Computed values

At the PBE0-D3(BJ)//ωB97X-D3(BJ) level, gaseous FeCl3⁺ (quintet, cation of: iron trichloride) (remark: a ground state's spin is unsure) shows an electronic energy of the S = 3 state relative to the S = 2 state of 0.01 eV.
According to PBE0-D3(BJ)//ωB97X-D3(BJ), gaseous Mo(acac)⁻ (quintet, anion of: (acetylacetonato)molybdenum) (remark: a ground state's spin is unsure) has an electronic energy of the S = 3 state relative to the S = 2 state of 0.15 eV.
According to r²SCAN-D4//ωB97X-D3(BJ), gaseous W(N2) (name: (dinitrogen)tungsten) (remark: a ground state's spin is unsure) has an electronic energy of the S = 3 state relative to the S = 2 state of -0.16 eV.
According to B2GP-PLYP-D3(BJ)//ωB97X-D3(BJ), gaseous WBr⁻ (quintet, anion of: tungsten monobromide) (remark: a ground state's spin is unsure) has an electronic energy of the S = 3 state relative to the S = 2 state of 0.29 eV.
According to PBE0-D3(BJ)//ωB97X-D3(BJ), gaseous MoH⁻ (quintet, anion of: molybdenum monohydride) (remark: a ground state's spin is unsure) has an electronic energy of the S = 3 state relative to the S = 2 state of -0.04 eV.
According to ωB97M-V//ωB97X-D3(BJ), gaseous MoCl(NCMe)⁻ (quintet, anion of: (acetonitrile)chloromolybdenum) (remark: spin-contaminated) has an electronic energy of the S = 3 state relative to the S = 2 state of 0.45 eV.
According to B2GP-PLYP-D3(BJ)//ωB97X-D3(BJ), gaseous MnI2⁺ (quintet, cation of: manganese diiodide) has an electronic energy of the S = 3 state relative to the S = 2 state of 0.14 eV.